* Ti₂Mn₂Co₂GaAl (P4̄m2): r²SCAN (remark: doubtful) bulk modulus K 125 GPa
* Nb2TiSiC4 (P3m1): r²SCAN bulk modulus K 193 GPa
* FeIn₃ (P4₂/mnm): GGA-PBEsol bulk modulus K 88 GPa
* K₂CdH₄ (I4/mmm): GGA-PBEsol bulk modulus K 25 GPa
* Cd₂SnS₃ (C2/m), C2/m order: MACE-MPA-0 (machine-learned potential) bulk modulus K 63 GPa
* Ba₂AlSnP (P2₁/m): PET-OMat-S (machine-learned potential) bulk modulus K 27 GPa
* TaWAl₁₀ (P312): HSE bulk modulus K 128 GPa
* PdPt₃Si₄ (P1̄): PET-OMat-S (machine-learned potential) bulk modulus K 168 GPa
* IrNi (Pm-3m): r²SCAN bulk modulus K 304 GPa
* Hf₃IrAu₂Al₃ (P6̄2m): PET-OMat-S (machine-learned potential) bulk modulus K 141 GPa
* CH₇In₃O (P1̄): rVV10 bulk modulus K 9 GPa
* RbLiGeF6 (P312): LDA bulk modulus K 44 GPa
* TaV7 (I4/mmm): r²SCAN bulk modulus K 192 GPa
* CaLaGaGe (Amm2), on the lattice of CaLaGaSi: r²SCAN bulk modulus K 59 GPa
* CoNi₂Sn₃ (P3̄m1): r²SCAN bulk modulus K 131 GPa
* Nb₂WIrO₈ (Imm2): PET-OMat-S (machine-learned potential) bulk modulus K 212 GPa